First-principles data

* Al3 As3 Bi2 Ga3 Sb1 (Cm, No. 8), (010) surface plane, thickness t = 12.8 Å: GGA-PBE electron affinity (EA) 3.91 eV
* As1 Bi1 Ga1 In1 (R3m, No. 160): PET-OMAD-S (machine-learned potential) atomic volume 29.9 Å^3/atom
* Al6 Ti1 W1 (P4/mmm, No. 123), neutral Ti_{W}, 32 atoms per supercell, pure elements as reference: SCAN (remark: doubtful: it includes the strain energy of another functional's geometry) E_f -1.24 eV
* In4TeSeS2 (Cm), sheet, 2 layers: LDA (remark: doubtful) ionization energy 5.45 eV
* Co1 Cu1 (P6₃/mmc, No. 194): PET-OMat-S (machine-learned potential) atomic volume 11.3 Å^3/atom
* Mg3 O8 Zn5 (Pm, No. 6), La_{Mg} (site 2 of 3), 1 out of 6: GGA-PBEsol a-axis lattice constant 7.727 angstrom, length of lattice vector b 3.335 angstrom, unit-cell parameter c 7.727 angstrom, average distance from the dopant site to its 4 nearest neighbors 2.260 angstrom, relative change in mean atomic volume 4.608 %
* Mo1 W2 (Cmmm, No. 65), (010) surface plane, thickness t = 9.5 Å: PW91 (remark: doubtful) density of states N(E) averaged over approximately EF ± 0.2 eV 0.998 states/eV per atom
* skutterudite cobalt triantimonide, Ru_{Co}, 25% Ru doping: r²SCAN a-axis lattice constant 9.122 angstrom, average distance from the dopant site to its 6 nearest neighbors 2.604 angstrom, relative change in mean atomic volume 2.340 %
* disilicon dinitride oxide (Si₂N₂O) (Cmc2₁, No. 36), (010) surface plane, thickness t = 5.5 Å: LDA E_surf 2.35 J/m2
* Au1 Cu1 Sn2 (Imm2, No. 44), (010) surface plane, thickness t = 10.5 Å: GGA-PBE electron work function 4.50 eV
* Ba1 Mn2 P2 (I4/mmm, No. 139), C_{P}, 1 out of 10: SevenNet-l3i5 (machine-learned potential) substitution energy 1.61 eV
* Pt3 Sc2 Si2, (010) thin film, thickness of about 13 Å, with substitution of the outermost Sc by Hf: GGA-PBEsol average distance from each atom to its closest neighbor 2.532 angstrom, vertical distance between the top and bottom atoms 11.65 angstrom, nearest-neighbour separation between a substitutional atom and the host film 2.756 angstrom
* NiP2O6 (P-31m), (11-20) surface, 6.7 Å film: r²SCAN (remark: not the ground state) maximum site-projected spin moment 1.708 Bohr magnetons
* Cd1 Mg3 O4 (Amm2, No. 38): MACE-MPA-0+D3(BJ) (machine-learned potential) B0 99 GPa
* Ag1 Ni1 (P4/mmm, No. 123): PW91 (remark: doubtful: it includes the strain energy of another functional's geometry) mixing energy relative to Ni and Ag in the Fm3̄m structure 329.7 meV/atom
* Ge1 Si1 (Amm2, No. 38), Al_{Si} (next to 4 Ge), 25% Al doping, in-plane biaxial strain of -1.2%, (100) orientation (pseudocubic {110}): GFN1-xTB (tight binding) computed highest occupied to lowest unoccupied eigenvalue gap 0.000 eV